{"formula": "amorphous InGaZnO4 surface model (OH coverage = 6.9 nm⁻²)", "case": "band of the O-H stretch of hydrogen-bonded OH bonded to Ga and In (the lower in wavenumber of 2 such; one mode per cell) at the reacting site after the step O-H* + O-WF5* → (O)2WF4* + HF (earlier: WF6 binds at O-H and loses F as HF), supercell cross-section 1.2 nm²", "xc": "rev-vdW-DF2", "remark": "not checked against measurements; one small patch, and a learned potential made the glass; the product may have lower forms", "infrared intensity (per cell, field normal to the surface) [km/mol]": 15}
{"formula": "TaB2", "sg": "P6/mmm", "case": "Mg migration by the vacancy mechanism, on Ta's site, paired with a vacancy of Ta", "xc": "r2SCAN", "remark": "not checked against measurements; the ideal crystal is unstable in this method; a structure wasn't relaxed in its final electronic state", "solute-vacancy binding energy (positive if they attract) [eV]": 0.02}
{"formula": "Mo(CO)6 adsorbed on Mo(321) already carrying 10.8 NH adsorbates per square nanometre", "case": "cell cross-section 1.67 nm^2", "xc": "rev-vdW-DF2", "longest Mo-C bond length within the adsorbate [Å]": 2.06, "longest C-O bond length within the adsorbate [Å]": 1.16}
{"formula": "4H-SiC", "case": "Mg_Si-Ga_Si, 4H polytype, charge 0, spin 3/2, on the hexagonal site of Si and the quasi-cubic site of Si, about Cs symmetry, nucleus: Si with 4 C at 1.86 to 1.88 Å, 3.89 Å from the atom with the most spin, mean of 2 alike", "xc": "PBEsol on HSE06 geometries", "remark": "the isotropic part lacks core polarization", "isotropic ²⁹Si hyperfine coupling a [MHz]": 5.67, "axial ²⁹Si hyperfine coupling b (A∥ = a + 2b) [MHz]": -0.25}
{"formula": "the reaction SiH3CH3* → SiH2CH3* + H* on Si-terminated tetragonal MoSi2(112) precovered with 2.4 (CH3)3CN per nm²", "case": "1.65 nm² cell", "xc": "rev-vdW-DF2", "remark": "this method missed its lab check on clean surfaces' barriers; the clean surface's cell may differ in width; it binds differently on the clean surface", "energy of the transition state less that on the clean surface, both relative to the gas [eV]": 0.84}
{"formula": "bixbyite Y2O3", "case": "point defect Sc_Y, charge +1, spin 1/2, on the Y site with 6 O at a mean 2.28 Å, about C1 symmetry, nucleus: O with 4 Y at 2.22 to 2.40 Å, 2.88 Å from the atom with the most spin", "xc": "PBEsol on HSE06 geometries", "isotropic ¹⁷O hyperfine coupling a [MHz]": -8.16, "axial ¹⁷O hyperfine coupling b (A∥ = a + 2b) [MHz]": -18.5, "quadrupole coupling eQVzz/h of ¹⁷O [MHz]": -2.01, "net spin on the atom (in its Voronoi cell) [electrons]": 0.122}
{"formula": "Co", "sg": "Fm-3m", "case": "under [111] uniaxial tensile stress", "xc": "RPBE", "remark": "the same calculation in PBEsol missed its lab check; the functionals may not fail in the same way; in PBEsol an instability sets in before the peak", "ideal tensile strength (first peak of the true stress) [GPa]": 32.6}
{"formula": "WC", "sg": "P-6m2", "case": "Ge diffusion by exchange with a vacancy, W-site species + V_W pair, chemical-potential range cut off by elemental precipitation or spontaneous vacancies, stability against other compounds not imposed", "xc": "optB86b-vdW on r²SCAN geometries", "remark": "the same calculation in r2SCAN missed its lab check; diffusion in real samples may be far faster", "activation energy of diffusion with equilibrium vacancies (W-rich) [eV]": 9.28, "activation energy of diffusion with equilibrium vacancies (C-rich) [eV]": 8.79}
{"formula": "amorphous In-Ga-Zn oxide (In:Ga:Zn = 1:3:6)", "case": "O atom (of a hydroxyl; neighbours Zn at 1.94 Å (which has 4 O), Zn at 1.99 Å (5 O), Zn at 2.07 Å (5 O); H at 0.991 Å; 0.99 Å from the defect) at interstitial H (charge +1; as a hydroxyl; nearest metals Zn at 2.3 Å, Zn at 2.4 Å, Zn at 2.5 Å, Ga at 2.8 Å and Zn at 2.8 Å), 1 eV broadening, energy scale calibrated to ZnO's measured peak", "xc": "r²SCAN with a full core hole", "remark": "not checked against measurements; a learned potential made the glass", "peak cross-section of the O K-edge absorption (1st of 2 peaks) [Mb]": 1.39, "peak cross-section of the O K-edge absorption (2nd of 2 peaks) [Mb]": 1.21}
{"formula": "Ru(0001), with a quarter layer of O in hcp hollows (2×2)", "case": "recoil ejection of Ru from the surface, 0 K, 1.01 nm² cell, Ru kicked outward along the normal, 10 Ru-Ru and 1 Ru-O bonds to the surface, 1.14 Å below the topmost atom", "xc": "PBEsol on r²SCAN geometries", "remark": "the same calculation in r2SCAN missed its lab check on differences between elements' cohesive energies", "frozen-atom removal energy (to take neutral Ru far away with every atom frozen) [eV]": 10.26}
{"formula": "the aqueous cleavage of the Si-O bond of Si(OH)F2-OSiH3 (a cluster model of SiO2) by acid hydrolysis with H3O⁺", "case": "no further explicit waters, etchant at 1 mol/L, associative path", "xc": "DLPNO-CCSD(T)/CBS//B3LYP-D4 plus ωB97M-V/SMD solvation", "remark": "this method missed its lab check; with so few waters the separated reactants lie too high, so the etchant seems too reactive", "Gibbs energy of the reactant complex relative to the separated reactants (25 °C) [kJ/mol]": 13.3, "Gibbs energy of the first transition state relative to the separated reactants (Si-O forms and H transfer, 25 °C) [kJ/mol]": 99.2, "Gibbs energy of the intermediate relative to the separated reactants (adduct, 25 °C) [kJ/mol]": 63.1, "Gibbs energy of the second transition state relative to the separated reactants (Si-O breaks and H transfer, 25 °C) [kJ/mol]": 95.7, "Gibbs energy of the product complex relative to the separated reactants (25 °C) [kJ/mol]": 50.5}
{"formula": "amorphous In-Ga-Zn oxide (In:Ga:Zn = 2:3:1)", "case": "O atom (bonded to 2 Ga and 1 Zn; 2.73 Å from the defect) at an O vacancy (charge 0; the missing O was bonded to 1 In and 2 Ga; nearest metals Ga at 1.7 Å, Ga at 1.8 Å, In at 2.6 Å, In at 3.2 Å and Zn at 3.5 Å)", "xc": "r2SCAN", "remark": "not checked against measurements; a learned potential made the glass; with the core hole its sign may differ", "initial-state O 1s binding-energy shift (relative to its element's mean in the defect-free film) [eV]": 0.54, "initial-state O 1s binding-energy shift (relative to the same atom without the defect) [eV]": -0.18}
{"formula": "CoAl", "sg": "Pm-3m", "case": "anti-site disordering, long-range order parameter S = 0.00 (S = 1 fully ordered, S = 0 fully random), ferromagnetic starting moments", "xc": "r²SCAN on PBEsol geometries", "remark": "the lattice partly rebuilt itself on relaxing; a cell changed shape, which a film might not allow; this functional tends to overestimate metals' moments", "density of states at the Fermi level [states/(eV atom)]": 0.55, "energy above the perfect crystal [eV/atom]": 0.369}
{"formula": "interstitial H near the interface of SiO2 on 4H-SiC(11-20)", "case": "4.3 Å into the amorphous SiO2 from interface 1, bonded to 1 O at charge +1, bonded to 1 Si at charge -1, Fermi level at the VBM of 4H-SiC, against H2 molecules", "xc": "HISS", "remark": "one site in one model; its rebonding leaves an atom further out short of a bond; the H stays a proton, with its electrons on the stack's own atoms; not checked against measurements", "formation energy (charge 0) [eV]": 1.73}
{"formula": "ZnF2(110)", "case": "reaction Zn* + 2 F* + 2 NMe3(g) → Zn vacancy + ZnF2(NMe3)2(g) at a top Zn atom (originally bonded to 5 F), 1.65 nm² cell", "xc": "ωB97M-V//r²SCAN+rVV10", "remark": "not checked against measurements", "overall reaction energy per atom removed [eV]": 1.73}
{"formula": "monoclinic HfO2(-111) hydroxylated to 2.3 bridged and 2.3 terminal OH groups/nm²", "case": "surface O atom (bonded to Hf, and to Hf of the adsorbate; accepting an H bond from O; level with the adsorbate-free surface's top heavy atom) beside the adsorbed product of the step O-Hf(C5H5)(NMe2)2* + O → O-Hf(C5H5)(NMe2)(NMeCH2)* + OH (earlier: HfCp(NMe2)3 binds at O-H and loses NMe2 as HNMe2), surface concentration Γ = 0.76 nm⁻²", "xc": "PBEsol ΔSCF on r²SCAN+rVV10 geometries", "remark": "its lab check passed, but had no case like this; the product may have lower forms", "core-level O 1s binding energy (from the vacuum level of the adsorbate-free surface, calibrated to one measured line) [eV]": 534.78, "core-level O 1s binding-energy shift (relative to the substrate's own line) [eV]": -0.56}
{"formula": "interstitial Ru in amorphous Ta4N5", "case": "optimized from starting points in the largest free-volume pockets, avg. over sites", "xc": "r2SCAN", "remark": "this method missed its lab check; a learned potential made the glass; an estimate, as the glass settled further at some sites; the glass settled further at some sites; single hops understate the barrier to diffusion", "solution energy at the easiest hop's saddle (against bulk Ru) [eV]": 2.09}
{"formula": "reaction Co(Me-amd)2* → Co(Me-amd)* + Me-amd* on Si-terminated CoSi2(111) precovered with 5.4 CH3 per nm²", "case": "1.49 nm² cell, Me-amd: N,N'-dimethylacetamidinate", "xc": "harmonic transition-state theory on optB88-vdW//rev-vdW-DF2", "remark": "the same calculation in rev-vdW-DF2 missed its lab check on clean surfaces' barriers; the barrier may be far too high, as the path may not begin at the reactant's lowest pose; the surface itself rearranges; the barrier may be far too high, as the top wasn't joined to the reactant; no saddle, as the path falls straight to the products; may be too fast, as any rise to the separated fragments isn't counted", "log10 of the reaction probability per collision from the gas (300 °C, if the layer doesn't block it)": 0.0}
{"formula": "molybdenite (MoS2)", "sg": "P63/mmc", "case": "Re_Mo-F_S, 2H polytype, at the measured lattice, charge 0, atom: F with 2 Mo at 2.14 Å, part of the defect", "xc": "r²SCAN ΔSCF", "remark": "such values missed their lab check, which had only other elements", "core-level F 1s binding-energy shift (relative to F on S's site at charge -1) [eV]": 0.58, "initial-state part of the F 1s shift (relative to F on S's site at charge -1) [eV]": 0.46, "final-state (screening) part of the F 1s shift (relative to F on S's site at charge -1) [eV]": 0.12}
{"formula": "bare m-ZrO2(-111) surface", "case": "intact adsorbed SiH3(NiPr2), surface concentration Γ = 0.75 nm⁻²", "xc": "r²SCAN on r²SCAN+rVV10 geometries", "shift of the vacuum level by the adsorbate (relative to the adsorbate-free surface) [eV]": -0.22}
{"formula": "protonolysis channel of the gas-phase Al(CH3)2Cl + CH3C(O)OH reaction leading to Al(CH3C(O)O)(CH3)2 + HCl", "xc": "ωB97X-D3(BJ)", "Al-Cl distance (reacting bond in the first reactant) [Å]": 2.11, "Al-Cl Mayer bond order (reacting bond in the first reactant)": 1.14, "Hirshfeld charge on the Al in the first reactant [e]": 0.58, "H-O distance (reacting bond in the second reactant) [Å]": 0.97, "H-O Mayer bond order (reacting bond in the second reactant)": 0.95}
{"formula": "one Nb atom on a free-standing pristine PtS2 monolayer with the octahedral 1T structure", "xc": "r²SCAN+rVV10", "remark": "this method missed its lab check", "energy relative to the free atom (at the transition state for passing through) [eV]": -4.05, "energy relative to bulk Nb (at the transition state for passing through) [eV]": 2.71}
{"formula": "an adlayer of CO on Ir(100)", "case": "1.19 nm² cell", "xc": "optB88-vdW//rev-vdW-DF2", "mean adsorption energy per adsorbate (negative if bound) (0.8 per nm²) [eV]": -2.20, "mean adsorption energy per adsorbate (negative if bound) (3.4 per nm²) [eV]": -2.26, "mean adsorption energy per adsorbate (negative if bound) (6.7 per nm²) [eV]": -2.29, "mean adsorption energy per adsorbate (negative if bound) (8.4 per nm²) [eV]": -2.18, "mean adsorption energy per adsorbate (negative if bound) (10.1 per nm²) [eV]": -2.11, "mean adsorption energy per adsorbate (negative if bound) (11.8 per nm²) [eV]": -1.98}
{"formula": "Si–Si bond cleavage in the silicon cluster model SiF3-SiF3 by OH⁻ in aqueous solution", "case": "1 M etchant, 3 more waters treated explicitly, associative channel, distinct from the lowest-lying path found", "xc": "ωB97M-V/SMD//B3LYP-D4", "remark": "this method missed its lab check", "Gibbs energy barrier at 25 °C (largest rise from the reactants or any minimum reached first) [kJ/mol]": 41.1}
{"formula": "hydroxylated hexagonal La2O3(0001), with 10.0 OH per nm²", "case": "reaction O-AlCl2* + H2O → O-AlCl(OH)* + HCl (co-reactant's ligand exchange; following O-H* + AlCl3 → O-AlCl2* + HCl; the grafted Al is bonded to one O and one OH of the surface), 1.20 nm² cell", "xc": "RPBE//r²SCAN+rVV10", "remark": "not checked against measurements; other bonds change too", "reaction energy (from the separated reactants to the separated products) [eV]": 0.41, "reaction energy (from the separated reactants to the adsorbed products, before desorption) [eV]": 0.29, "desorption energy of the gaseous product [eV]": 0.12}
{"formula": "gaseous Sb(vinyl)3", "case": "name: trivinylantimony", "xc": "binary-encounter-Bethe (BEB) theory on G0W0 levels//ωB97X-D3(BJ)", "remark": "not checked against measurements", "electron energy at the peak of the ionization cross section [eV]": 66}
{"formula": "w-AlN", "case": "Sc_Al-Hf_Al, charge 0, spin 1/2, about C1 symmetry, nucleus: Sc with 4 N at 2.05 to 2.11 Å, part of the defect and with the most spin", "xc": "r²SCAN on HSE06 geometries", "remark": "not checked against measurements", "quadrupole coupling eQVzz/h of ⁴⁵Sc [MHz]": 16.4}
{"formula": "non-crystalline In–Ga–Zn oxide with [In]:[Ga]:[Zn] = 1:4:1", "case": "Ga atom (neighbours O at 1.84, 1.85, 1.90, 1.94 and 2.03 Å; nearest metal Zn at 2.98 Å; 2.53 Å from the defect) at interstitial H (charge +1; as a hydroxyl; nearest metals Zn at 2.4 Å, Ga at 2.5 Å, Ga at 2.5 Å, In at 2.7 Å and In at 2.8 Å)", "xc": "LAK ΔSCF on r²SCAN geometries", "remark": "not checked against measurements; a learned potential made the glass; without the cell's charged background, about 0.2 eV higher per unit of positive charge", "core-level Ga 2p binding-energy shift (relative to its element's mean in the defect-free film) [eV]": -0.26}
{"formula": "cuprite Cu2O", "case": "Vac_O-Mg_Cu, ground-state configuration in each charge state", "xc": "r2SCAN", "remark": "not checked against measurements", "lowest principal value of the elastic dipole (positive if it expands the crystal) (charge -1, Fermi level at the valence band top) [eV]": -28.4, "middle principal value of the elastic dipole (positive if it expands the crystal) (charge -1, Fermi level at the valence band top) [eV]": -23.1, "highest principal value of the elastic dipole (positive if it expands the crystal) (charge -1, Fermi level at the valence band top) [eV]": -18.9}
{"formula": "reaction Ni(iPr-dad)2* → Ni(CH3CH(CH3)NCHCHNC(CH3)CH3)(iPr-dad)* + H* on Ni(111)", "case": "iPr-dad: 1,4-diisopropyl-1,4-diazabutadiene", "xc": "RPBE//rev-vdW-DF2", "remark": "the barrier may be far too high, as the path may not begin at the reactant's lowest pose; the reactant is unbound in this method, so this means little", "activation barrier from the adsorbed reactant [eV]": 0.92}
{"formula": "dimer-reconstructed Si0.5Ge0.5(100) bearing OH on Si and H on Ge in all dimers, in an alternating left-right pattern along the row", "case": "Cl atom (bonded to Ge of the surface) of reacted Cl2 (split into Cl (on Ge) and Cl (on Si)), surface concentration Γ = 0.82 nm⁻²", "xc": "HSE06 ΔSCF on r²SCAN+rVV10 geometries", "remark": "not checked against measurements; one random arrangement of the alloy; other products may be lower", "core-level Cl 2p3/2 binding-energy shift (relative to Cl bonded to Cl in gaseous Cl2) [eV]": -4.65}
{"formula": "non-crystalline In–Ga–Zn oxide with [In]:[Ga]:[Zn] = 1:1:4", "case": "O atom (neighbours Ga at 1.90 Å (which has 4 O), Zn at 2.03 Å (4 O), Zn at 2.14 Å (4 O), In at 2.17 Å (4 O)), defect-free quenched configuration #6, spectral broadening 1 eV, measured ZnO peak used as the energy calibration standard", "xc": "r²SCAN with half a core hole", "remark": "not checked against measurements; a learned potential made the glass", "peak cross-section of the O K-edge absorption (1st of 4 peaks) [Mb]": 1.33, "peak cross-section of the O K-edge absorption (2nd of 4 peaks) [Mb]": 1.21, "peak cross-section of the O K-edge absorption (3rd of 4 peaks) [Mb]": 0.50, "peak cross-section of the O K-edge absorption (4th of 4 peaks) [Mb]": 0.50}